| Crystal | Symmetry | Case | Theory | Result |
|---|---|---|---|---|
| rhombohedral MgHf2C | No. 160 | (11-20) surface, t_film = 4.9 Å | HSE06 | near-Fermi-level density of states (DOS, window half-width ≈ 0.2 eV) 0.781 states/eV per atom |
| orthorhombic Be3HgTe2S2 | No. 35 | - | PBEsol | average volume per atom 20.5 A^3/atom |